crystal; theory; remark; reaction energy with each species adsorbed separately [eV]
the reaction AlO* → Al* + O* on Mo(111); RPBE//rev-vdW-DF2; this method puts whole depositions too far uphill; 0.14
the reaction cyclo[C(C(CH)(CH3))CHCHC(CH3)CHCH]* → cyclo[C(C(C)(CH3))CHCHC(CH3)CHCH]* + H* on Ru(0001); RPBE//rev-vdW-DF2; not checked against measurements; -0.23